Task: estimate the DFT (PBEsol) result for a neutral missing O atom (VO) (4-fold site) in FeBiO4 (Cmmm, orthorhombic) (24-atom supercell) (remark: doubtful: a label or description may not fit the structure that was computed).
Answer: net spin moment of the cell 11.15 μB

Q: What does N12 give for the (11-20) surface of Y3Sb2Se (P-3m1) (4.2 Å film)?
A: The work function is 3.03 eV.

Task: estimate the DFT-LDA result for Pt3Cu5 (Cmmm, orthorhombic).
Answer: density of states within about 0.4 eV of the Fermi level 0.702 states/eV per atom

Task: estimate the DFT (PBEsol) result for Sr2Bi2O2S3 (C2/m, monoclinic) (remark: without LO-TO splitting).
Answer: top optical phonon 560 cm-1

Task: estimate the DFT-LDA result for Ba2Rh3IrSn4 (P-4m2, tetragonal).
Answer: density of states within about 0.4 eV of the Fermi level 0.639 states/eV per atom

Task: estimate the PET-OMat-S (machine-learned potential) result for Ag4Hg2Sn2S5ClSe2 (Cm, monoclinic) (two solute atoms far from each other).
Answer: interaction energy of the pair (negative for attraction) 0.098 eV

Task: estimate the vdW-DF result for Pd substituting for Li in NaLi2LaP2 (P-3m1) (1 in 18).
Answer: calculated widest gap near the Fermi level 0.733 eV and calculated gap between filled and empty levels 0.000 eV

Task: estimate the DFT (PBEsol) result for a neutral missing In atom (VIn) (site 1 of 2) in RbYIn2Cl6 (R3, rhombohedral) (30-atom supercell).
Answer: mean outward shift of the defect site's first shell of neighbours 0.224 Å and largest shift of a host atom 0.328 Å

Q: What does r2SCAN+SOC give for neutral H in an interstitial position (H(i)) in TaNb7N5 (Amm2, orthorhombic) (26-atom supercell)?
A: The density of states within about 0.4 eV of the Fermi level is 0.514 states/eV per atom.

Task: estimate the PET-OMat-S (machine-learned potential) result for an In dopant on a Ge site (InGe) in Sr3GeO5 (I4/mcm, tetragonal) (sublattice concentration 1/4).
Answer: substitution energy 3.41 eV

Task: estimate the PET-OMat-S (machine-learned potential) result for a neutral Os-on-Li antisite (6-fold site) in Li4OsH6 (R-3c) (44-atom cell, from the pure elements).
Answer: defect formation energy 4.28 eV

Task: estimate the HISS result for a free-standing 2D crystal of ScOCl (scandium oxychloride) (Pmmn, orthorhombic) (1 layer thick) (remark: doubtful).
Answer: hole mass (harmonic mean over directions) 1.697 m_e